Simulation summary

r2SCAN meta-GGA predicts that ordered Os2Al0.5Ga0.5O4 (F-43m) has a calculated band gap of 0.00 eV.